{"compound": "rutile TiO2", "system": "substitutional Ni on the Ti site, charge -1, spin 1/2, about C2h symmetry, nucleus: Ni with 6 O at 1.91 to 2.05 Å, part of the defect and with the most spin", "method": "DD-PBE0 on HSE06 geometries", "remark": "transition-metal guests' couplings missed their lab check; much of the isotropic part may be the PAW potential's error; the orbital term is left out, and may be large", "⁶¹Ni isotropic hyperfine coupling constant a_iso [MHz]": 45.4}